DFT results

Within B2GP-PLYP-D3(BJ)//ωB97X-D3(BJ), the gas-phase dissociation Ag(CNMe) → Ag + CNMe (CNMe: methyl isocyanide) (remark: not checked against measurements) is found to have a bond dissociation energy at 0 K of 0.29 eV.
Within B2GP-PLYP-D3(BJ)//ωB97X-D3(BJ), the gas-phase dissociative electron attachment e⁻ + GeF4(OH2) → GeF4⁻ + H2O (remark: not checked against measurements) is found to have a 0 K thermochemical threshold energy of -1.11 eV.